formula, space group, theory, remark, result
Li3AlBi2, Ibam, r²SCAN, -, mean phonon frequency (Li) 223 cm-1; mean phonon frequency (Al) 233 cm-1; mean phonon frequency (Bi) 67 cm-1
Zr2Ni2InSb, I-42d, r2SCAN+SOC, "The undoped crystal's own electrons and holes change the coefficient by 10 μV/K or more up to 10¹⁹ per cm³ at 600 K and up to 10²⁰ at 900 K, and the second set's often at heavier doping and lower temperature too. Those values, of which some even have their sign reversed, hang on the gap, and on giving electrons and holes the same relaxation time. HSE06 gives these bands a gap of 0.58 eV", "undoped Seebeck coefficient (a, 300 K) -258 μV/K; undoped Seebeck coefficient (a, 600 K) -162 μV/K; undoped Seebeck coefficient (a, 900 K) -155 μV/K; undoped Seebeck coefficient (c, 300 K) -697 μV/K; undoped Seebeck coefficient (c, 600 K) -436 μV/K; undoped Seebeck coefficient (c, 900 K) -330 μV/K"